Formula, Space group, System, Method, Calculated E_gap [eV]
2H delafossite copper indium oxide, -, uniaxial [0001] strain of +2%, HSE, 1.59
YCl3, P63/m, -, LDA (VWN), 3.80